Simulation summary

trigonal S3 Se1 Te2 Zn6 (space group P3m1) by LDA → volume per atom 21.6 Å^3/atom